Computed values

At the r²SCAN-D4//ωB97X-D3(BJ) level, the gas-phase dissociation PbH3 → PbH2 + H (remark: not checked against measurements) shows a bond dissociation energy at 0 K of 1.44 eV.